Simulation summary

Formula, System, Functional, Remark, Highest harmonic frequency of the guest (host atoms fixed) [1/cm], 2nd highest harmonic vibrational wavenumber of the guest in the rigid glass [1/cm]
a-SiO2, "one Kr atom, at one cell's bottleneck, in a ring of 7 Si and 7 O atoms, centred 2.11 Å from the nearest atom of the undisturbed glass, closest contact Kr to O 2.77 Å, at the transition state", r²SCAN+rVV10, a learned potential made the glass, 180, 130